Computed values

Within PET-MAD-S 1.6 (machine-learned potential), a neutral missing Sr atom (v_Sr) in SnSrS2F (space group P4/nmm) (vs. pure elements, 40 atoms/cell) is found to have a formation enthalpy of 8.55 eV.
Fe on the Sc site (Fe_Sc) in CrB-type ScSi (site fraction 1/14) was studied in r2SCAN+rVV10 (remark: doubtful: it includes the strain energy of another functional's geometry), where its energy of substitution equals 2.73 eV.
Within LDA, neutral In on the Se site (In_Se) in In4Sb3Se (space group I-42m) (vs. pure elements, 32 atoms/cell) (remark: doubtful: it includes the strain energy of another functional's geometry) is found to have a formation enthalpy of 0.51 eV.
Within GGA-PBEsol, V2BiDyO8 (space group I-4m2) is found to have a formation energy per atom of -2.51 eV atom⁻¹.
The (100) facet of Al2S3 (space group C2/m) (14.9 Å slab) was studied in HSE12, where its CBM depth below vacuum equals 4.04 eV.
A (100) film of Ni3Ru4 (t_film ≈ 8 Å, surface ∥ parent {221}_cubic) was studied in HISS, where its calculated E_gap equals 0.00 eV.
Within HSE, a neutral missing S atom (v_S) (site 5 of 5) in Zn5CdS5Se (space group Cm) (vs. pure elements, 36 atoms/cell) is found to have a formation enthalpy of 3.59 eV.
Within PBEsol+DMFT, a sheet of NiPSe3 (space group R-3) (2 layers) (remark: not the ground state) is found to have a largest paramagnetic-state d-shell local moment at long times of 1.802 Bohr magnetons and a largest equal-time local magnetic moment of any d shell of 1.868 Bohr magnetons.
The (110) facet of AgCoZr4 (space group P4/mmm) (4.5 Å slab) was studied in HSE, where its D(E) averaged from about 0.2 eV below to about 0.2 eV above E_F equals 0.523 states/eV per atom and its highest spin moment of any atom equals 1.619 Bohr magnetons.
Within LDA, Ge on the Nb site (Ge_Nb) in Nb2O5 (space group P-1) (site fraction 1/8) (remark: doubtful: it includes the strain energy of another functional's geometry) is found to have an energy of substitution of 6.63 eV.
Within r²SCAN, the (101) facet of Zn3Ca2Sr (space group P4/mmm) (10.5 Å slab) is found to have a D(E) averaged from about 0.2 eV below to about 0.2 eV above E_F of 0.543 states/eV per atom.
A neutral missing Mg atom (v_Mg) in Y2MgGeO6 (space group R-3) (40-atom host supercell) was studied in r2SCAN+rVV10, where its calculated largest energy gap near the Fermi level equals 5.715 eV and its calculated gap between the highest occupied and lowest unoccupied levels equals 0.000 eV.